Simulation summary

1. HfZn3Ga3 in R-3m: WC density of states within about 0.2 eV of the Fermi energy 0.273 states/eV per atom
2. cesium magnesium iridium chloride (CsMgIrCl6) in P312: LDA+SOC (remark: doubtful) m_e* 2.66 mₑ
3. CdCu2SiS2Se2 in C2, shear strain of +2.25% between the [100] and [010] directions: r2SCAN+D4+SOC m_e* 0.16 mₑ
4. C17H15AsO4 in P1: HSE06+D3(BJ) (remark: doubtful: it includes the strain energy of another functional's geometry) formation energy per atom -0.14 eV/atom
5. zinc tin oxide (ZnSnO3) in R-3c: MACE-MPA-0 (machine-learned potential) volume 11.9 Å^3/atom
6. Zr-Cd-Mg compound ZrCdMg2 in P4/mmm: BEEF-vdW (remark: without LO-TO splitting) highest phonon wavenumber at q = 0 (without LO–TO splitting) 265 cm-1
7. Rh-Cu-Ni-Al compound Rh2CuNiAl2 in Cmcm: HSE06 theoretical bandgap 0.00 eV
8. Eu2BiSb2 in Immm, +2% uniaxial strain along [010], other dimensions held: r2SCAN density of states within about 0.2 eV of the Fermi energy 1.448 states/eV per atom, spin polarization P close to the Fermi level 79.80 %, largest atomic spin magnetic moment 6.466 μ_B
9. calcium cadmium copper oxide (CaCdCu4O6) in Pmm2, under biaxial strain of +1% in the (001) plane: MS-PBEl density of states within about 0.4 eV of the Fermi energy 0.286 states/eV per atom
10. CuBa2O2ClBr in I4mm: GAM volume 22.7 Å^3/atom
11. PoSbBr in P3m1: rev-vdW-DF2 formation energy per atom -0.45 eV/atom
12. titanium silicide (TiSi) in Cmmm, +1% uniaxial strain parallel to [001]: SG4 (remark: without LO-TO splitting) highest phonon wavenumber at q = 0 (without LO–TO splitting) 361 cm-1
13. Cu9NTe3 in Pm-3m: r2SCAN volume 15.8 Å^3/atom
14. Cr-Os compound Cr8Os in I4/mmm: PBEsol density of states within about 0.2 eV of the Fermi energy 0.967 states/eV per atom
15. W-Pt-Ni compound W3Pt2Ni in P4/mmm: PET-OMat-S (machine-learned potential) formation energy per atom -0.10 eV/atom
16. Rh-Co-In compound Rh2CoIn in I4/mmm: PBEsol C12 166.4 GPa, C13 193.2 GPa, C33 238.2 GPa, C44 96.72 GPa, largest atomic spin magnetic moment 1.906 μ_B, polycrystalline Poisson's ratio ν (Hill average) 0.381
17. gold germanide (Au3Ge) in Imm2: rMS-RPBEl formation energy per atom 0.02 eV/atom
18. Hf-Ni compound Hf4Ni3 in P6/mmm: r2SCAN density of states within about 0.2 eV of the Fermi energy 0.738 states/eV per atom, Voigt–Reuss–Hill shear modulus 65.99 GPa, VRH-averaged elastic modulus E 172.7 GPa, C11 274.0 GPa, C12 94.15 GPa, C13 95.20 GPa
19. manganese iron fluoride (MnFeF6) in R-3, in the unit cell of MnNiF6: HSE06 largest atomic spin magnetic moment 4.356 μ_B
20. lanthanum yttrium iridium selenide (LaY5IrSe2) in Amm2: PBEsol volume 24.3 Å^3/atom
21. indium chloride (InCl3), nanosheet, in the unit cell of InBr3: LDA (remark: doubtful) directionally averaged hole effective mass (harmonic mean) 4.082 mₑ
22. C14H8AgP6O2 in P-1, under an applied pressure of 3 GPa: BEEF-vdW density of states within about 0.4 eV of the Fermi energy 0.101 states/eV per atom
23. molybdenum iron boride (Mo2FeB2) in P4/mbm, (110) in-plane biaxial strain of +2.4%, no out-of-plane cell relaxation: r2SCAN density of states within about 0.2 eV of the Fermi energy 0.486 states/eV per atom, spin polarization P close to the Fermi level 14.75 %, largest atomic spin magnetic moment 2.380 μ_B, E_strain 24.93 meV per atom, average in-plane stress (tensile positive) 15.05 GPa
24. cobalt iodide (CoI2), nanosheet, in the unit cell of CdI2: MS2 largest atomic spin magnetic moment 2.461 μ_B